silanol-terminated alpha-cristobalite SiO2 (101) surface, 4.9 OH nm⁻², all single silanols, etch step (*O)3SiF + CH2F2(g) → (*O)2SiF2 + *OCH2F (CH2F2 breaking the Si-O back bond), 1.63 nm² supercell | transition-state theory on RPBE//r2SCAN+rVV10 (remark: r2SCAN+rVV10 missed its lab check on barriers) | log10 of the rate per empty site in s⁻¹ for gas-phase reactant at 1 Torr crossing the barrier at 25 °C: -48.6 | log10 of the rate per empty site in s⁻¹ for gas-phase reactant at 1 Torr crossing the barrier at 250 °C: -27.1 | log10 of the rate per empty site in s⁻¹ for gas-phase reactant at 1 Torr crossing the barrier at 600 °C: -15.4
Si(110) with a monolayer of H (one on each outermost Si atom), etch step (*Si)(*SiH)2SiF + HCl(g) → (*SiH)2SiClF + *SiH (HCl breaking the Si-Si back bond), cell area 1.25 nm² | transition-state theory on rev-vdW-DF2//r2SCAN+rVV10 (remark: r2SCAN+rVV10 missed its lab check on barriers) | log10 reaction rate (s⁻¹ per free site, from gas, 1 Torr, 25 °C): -25.6 | log10 reaction rate (s⁻¹ per free site, from gas, 1 Torr, 250 °C): -13.4 | log10 reaction rate (s⁻¹ per free site, from gas, 1 Torr, 600 °C): -6.7 | base-10 logarithm of the first-order rate constant in s⁻¹ for reaction of the adsorbed reactant at 25 °C: -19.8 | base-10 logarithm of the first-order rate constant in s⁻¹ for reaction of the adsorbed reactant at 250 °C: -6.3
Cl-passivated Si(001)-(2×1) with one Ge atom immediately below the reaction site, reaction GeH4(g) + Cl* → H* + GeH3Cl(g) (exchange with a surface group; the two bonds swap partners) at a surface Si atom, 2.36 nm² supercell | transition-state theory on r2SCAN+rVV10 (remark: not checked against measurements) | base-10 logarithm of the per-site rate (s⁻¹, per free site) of barrier crossing from the gas at 1 Torr and 400 °C: -8.9 | base-10 logarithm of the per-site rate (s⁻¹, per free site) of barrier crossing from the gas at 1 Torr and 600 °C: -6.1 | base-10 logarithm of the per-site rate (s⁻¹, per free site) of barrier crossing from the gas at 1 Torr and 800 °C: -4.3 | base-10 logarithm of the per-site rate (s⁻¹, per free site) of barrier crossing from the gas at 1 Torr and 1000 °C: -3.1
H-passivated 4H-SiC(000-1), reaction SiH2(g) + H* → SiH3* (insertion in a surface bond) at a surface C atom, 0.98 nm² supercell | transition-state theory on rev-vdW-DF2//r2SCAN+rVV10 (remark: not checked against measurements; a structure isn't fully relaxed) | base-10 logarithm of the per-site rate (s⁻¹, per free site) of barrier crossing from the gas at 1 Torr and 1100 °C: 2.6 | base-10 logarithm of the per-site rate (s⁻¹, per free site) of barrier crossing from the gas at 1 Torr and 1350 °C: 2.7 | base-10 logarithm of the per-site rate (s⁻¹, per free site) of barrier crossing from the gas at 1 Torr and 1600 °C: 2.8
β-Si3N4(0001) with 6.0 NH2 and 6.0 NH per nm², etch step (*N)2(*NH)SiF + MeOH(g) → (*N)2SiF(OCH3)···*NH2 (MeOH adding across the Si-N back bond (to *NH)), 1.50 nm² cell | transition-state theory on rev-vdW-DF2//r2SCAN+rVV10 (remark: r2SCAN+rVV10 missed its lab check on barriers) | log10 of the rate per empty site in s⁻¹ for gas-phase reactant at 1 Torr crossing the barrier at 25 °C: -21.6 | log10 of the rate per empty site in s⁻¹ for gas-phase reactant at 1 Torr crossing the barrier at 250 °C: -11.9 | log10 of the rate per empty site in s⁻¹ for gas-phase reactant at 1 Torr crossing the barrier at 600 °C: -6.5 | log10 of the first-order rate constant in s⁻¹ for reaction of the adsorbed reactant at 25 °C: -17.5 | log10 of the first-order rate constant in s⁻¹ for reaction of the adsorbed reactant at 250 °C: -5.0 | log10 of the first-order rate constant in s⁻¹ for reaction of the adsorbed reactant at 600 °C: 1.6
Ge(111), with one Cl on each top Ge atom, etch step H(g) → H (on its neighbour Ge), with none of the surface's bonds parted (the first reaction of H• near the Ge-Ge back bond of (*Ge)3GeCl), 1.25 nm² cell | transition-state theory on RPBE//r2SCAN+rVV10 (remark: r2SCAN+rVV10 missed its lab check on barriers; a lower path may exist; another bond may react more easily; semilocal DFT tends to lower or remove radicals' barriers; the saddle may be that of another motion) | log10 of the rate per empty site in s⁻¹ for gas-phase reactant at 1 Torr crossing the barrier at 25 °C: -0.9 | log10 of the rate per empty site in s⁻¹ for gas-phase reactant at 1 Torr crossing the barrier at 250 °C: 1.8 | log10 of the rate per empty site in s⁻¹ for gas-phase reactant at 1 Torr crossing the barrier at 600 °C: 3.2
chlorinated α-Al2O3(0001), with 5.1 terminal Cl and 5.1 bridging OH per nm², etch step *AlCl + *OH + HCl(g) → *AlCl-Cl + H2O(g) (HCl turning OH into H2O), 1.37 nm² supercell | transition-state theory on rev-vdW-DF2//r2SCAN+rVV10 (remark: not checked against measurements) | log10 of the rate per empty site in s⁻¹ for gas-phase reactant at 1 Torr crossing the barrier at 25 °C: -17.1 | log10 of the rate per empty site in s⁻¹ for gas-phase reactant at 1 Torr crossing the barrier at 250 °C: -8.9 | log10 of the rate per empty site in s⁻¹ for gas-phase reactant at 1 Torr crossing the barrier at 600 °C: -4.4 | log10 of the first-order rate constant in s⁻¹ for reaction of the adsorbed reactant at 25 °C: -9.5
H/GaN(000-1), reaction GaCH3(g) + H* → GaH(CH3)* (insertion in a surface bond) at a surface N atom, three out of four top-layer atoms carry H, 1.05 nm² simulation cell | transition-state theory on ωB97M-V//r2SCAN+rVV10 (remark: not checked against measurements) | base-10 logarithm of the per-site rate (s⁻¹, per free site) of barrier crossing from the gas at 1 Torr and 700 °C: 1.5 | base-10 logarithm of the per-site rate (s⁻¹, per free site) of barrier crossing from the gas at 1 Torr and 900 °C: 1.7 | base-10 logarithm of the per-site rate (s⁻¹, per free site) of barrier crossing from the gas at 1 Torr and 1100 °C: 1.9 | log₁₀ of the first-order rate constant for reaction from the adsorbed state, in s⁻¹, at 700 °C: 6.4 | log₁₀ of the first-order rate constant for reaction from the adsorbed state, in s⁻¹, at 900 °C: 7.6 | log₁₀ of the first-order rate constant for reaction from the adsorbed state, in s⁻¹, at 1100 °C: 8.4